Simulation summary

Ti₂HfIr₂CoAl₂ [P4̄m2, tetragonal] was studied in DFT-PBEsol, where its theoretical density equals 10.96 g/cm3, its avg. NN distance rNN equals 2.633 angstrom, its unit cell dimension a equals 4.067 angstrom, its lattice constant c equals 7.068 angstrom and its ⟨d⟩ from the Hf site to its 8 NNs equals 2.823 angstrom.